DFT results

Si dangling bond (backed by two N and one O) near the interface of SiO2 on Si3N4, a-Si₃N₄ side of interface 2, d = 0.7 Å; HSE06 hybrid DFT (remark: one site in one model; this method missed its lab check; includes rebonding); vertical CTL (0 → -1) referenced to the VBM of a-Si₃N₄: 4.22 eV; structural relaxation energy after vertical charging, q = 0 to q = -1: 1.85 eV; vertical CTL (-1 → 0) referenced to the VBM of a-Si₃N₄: 0.54 eV; structural relaxation energy after vertical charging, q = -1 to q = 0: 1.83 eV; offset ΔQ of the potential energy minima in the configuration coordinate diagram, 0/-1: 5.5 amu^½ Å